DFT results

4L GaS (AbbA/BccB/CbbC/BccB), site order: bottom to top, uppercase = anion by rev-vdW-DF2 with spin-orbit coupling (remark: not checked against measurements) → average electrostatic potential at the atoms of layer 2 relative to those of layer 1 (layers numbered from the bottom) -9.7 mV, average electrostatic potential at the atoms of layer 3 relative to those of layer 2 (layers numbered from the bottom) -0.3 mV, average electrostatic potential at the atoms of layer 4 relative to those of layer 3 (layers numbered from the bottom) -7.7 mV
stack of 6 MoS2 monolayers in AbA BcB AbA CaC BcB CaC order, site order: bottom to top, uppercase = anion by DFT (LDA) (remark: not checked against measurements) → average electrostatic potential at the atoms of layer 2 relative to those of layer 1 (layers numbered from the bottom) -66.3 mV, average electrostatic potential at the atoms of layer 3 relative to those of layer 2 (layers numbered from the bottom) 80.6 mV, average electrostatic potential at the atoms of layer 4 relative to those of layer 3 (layers numbered from the bottom) 83.0 mV, average electrostatic potential at the atoms of layer 5 relative to those of layer 4 (layers numbered from the bottom) 81.5 mV, average electrostatic potential at the atoms of layer 6 relative to those of layer 5 (layers numbered from the bottom) -95.1 mV